Crystal  Space group  Functional  Mean distance from the Ga site to its 12 nearest neighbours [Å]
AgIn2Ga  No. 8  PBEsol  3.071
NbV2Ga3  C2/m  r2SCAN  2.748
InGa  P21/m  PBEsol  3.099
Nb2Mo4IrGa  No. 6  r2SCAN  2.806